Computed values

MoTe2, sheet, two layers, turned 180°, Te over Mo
functional: rev-vdW-DF2
length of lattice vector a: 3.546 Å
mean nearest-neighbour distance: 2.737 Å
z_max − z_min of the atomic positions: 10.70 Å
spacing d between monolayer centers in the bilayer: 7.062 Å

ordered KTa0.5Nb0.5O3 (#225), SL with (m, n) = (1, 1)
functional: HSE06@PBE
theoretical band gap: 3.60 eV
experimental value: KTa0.5Nb0.5O3 (alloy): band gap 3.6 eV

Li2Al3Ag3 (Pmmm), 1 + 1 superlattice
functional: TPSS
mean density of states in a window of roughly ±0.4 eV centred on E_F: 0.231 states/eV per atom

YNbN2Se (#187)
functional: PET-MAD-S 1.6 (machine-learned potential)
formation energy: -1.55 eV/atom

ordered Hf0.5Zr1.5CN (#25), SL with (m, n) = (2, 2)
functional: MACE-MPA-0 (machine-learned potential)
isotropic shear modulus μ (Hill approximation): 172.6 GPa
E_Hill: 424.2 GPa
Poisson's ratio (Hill): 0.229
speed of sound (longitudinal, polycrystalline): 7.668 km s⁻¹
polycrystalline shear wave velocity: 4.548 km s⁻¹
Debye temperature from elastic wave velocities: 645.5 K

GaAlSiO (P3m1)
functional: PBE
mean density of states in a window of roughly ±0.4 eV centred on E_F: 0.369 states/eV per atom

ordered Sc0.5In0.5N (#156), SL with (m, n) = (3, 3)
functional: r2SCAN
hole effective mass (harmonic mean over directions): 0.594 m₀

W2N (#166)
functional: LDA
density ρ: 18.00 g/cm3
mean nearest-neighbour distance: 2.141 Å
length of lattice vector a: 2.860 Å
c: 14.91 Å
average distance from W to its 3 nearest neighbors: 2.141 Å
experimental value: W2N (Fm-3m): density 17.893 g/cm³ (X-ray density)

CdHg2STe2 (#156)
functional: PBE
volume: 33.0 Å^3/atom

CoNiSi2Ge2 (#123), SL with (m, n) = (2, 2)
functional: PBE
density ρ: 6.215 g/cm3
mean nearest-neighbour distance: 2.383 Å
length of lattice vector a: 3.917 Å
c: 11.11 Å
average distance from Si to its 10 nearest neighbors: 2.587 Å
average distance from Ge to its 10 nearest neighbors: 2.662 Å

MoSSe, 2D sheet
functional: r2SCAN
theoretical direct gap E_g,dir: 1.765 eV

ordered Si0.5Ge0.5O2 (#51), SL with (m, n) = (2, 2)
functional: r2SCAN
volume: 18.7 Å^3/atom

SnSSe, 2D sheet, 180°-twisted bilayer, S-on-S stacking
functional: PBE+D3(BJ)
bilayer binding energy: 0.317 J m-2

W2TiRuIr4 (#25), SL with (m, n) = (1, 1)
functional: PBEsol
theoretical band gap: 0.00 eV

FeCoNi2B4 (#25), SL with (m, n) = (1, 1)
functional: SCAN
theoretical band gap: 0.00 eV

AlVS4 (#10)
functional: LDA
theoretical band gap: 0.00 eV